In the lab, SiO2 (amorphous) shows an ionisation energy of 9.4 eV. HSE06@PBE gives the (0001) surface of alpha-quartz SiO2 (space group P3121) (11.0 Å film) an ionization potential (IP) of 9.77 eV.

AM05 predicts that the orthorhombic Sc2In2AlN5(010) surface (space group Imm2) (9.1 Å film) has an ionization potential (IP) of 3.93 eV.

r2SCAN gives the (001) surface of diamond-cubic Ge (space group Fd-3m) (5.8 Å film, hydrogen-capped) an ionization potential (IP) of 5.27 eV.

LDA gives the trigonal Ge5C(11-20) surface (space group P3m1) (7.5 Å film) an ionization potential (IP) of 4.75 eV.

PBE+D3(BJ) predicts that the (11-20) surface of LiSbTe2 (space group R-3m) (8.5 Å film) has an ionization potential (IP) of 4.49 eV.

Measurements on AlN (P63mc) find an ionisation energy of 9.5 eV (air-exposed epitaxial film, unchanged after sputter and anneal, synchrotron ARUPS). PBE+D3(BJ) predicts that the (10-10) surface of wurtzite AlN (space group P63mc) (10.8 Å film) has an ionization potential (IP) of 5.58 eV.

PBEsol predicts that the rhombohedral InAlAsSb(11-20) surface (space group R3m) (6.5 Å film) has an ionization potential (IP) of 4.95 eV.

Experimentally, PbTe (Fm-3m) has an ionisation energy of 5 eV (photoemission threshold). PBE gives the rock-salt lead telluride(110) surface (13.9 Å film) an ionization potential (IP) of 4.78 eV.

r2SCAN gives the (010) surface of Li2TiO3 (space group Immm) (7.9 Å film) an ionization potential (IP) of 6.30 eV.

In experiments on the (110) surface of GaSb (F-43m), the ionisation energy is 4.76 eV (single crystal, (110) face, photoelectric threshold). LAK gives the zinc-blende gallium antimonide(110) surface (space group F-43m) (6.5 Å film) an ionization potential (IP) of 4.63 eV.

HSE06@PBE gives a sheet of SnGeSe2 (space group Pmc21) (3 layers) (remark: doubtful) an ionization potential (IP) of 5.03 eV.

HSE06@PBE gives a two-dimensional (2D) nanosheet of rhombohedral AsSbI6 (space group R3) (2 layers) an ionization potential (IP) of 6.34 eV.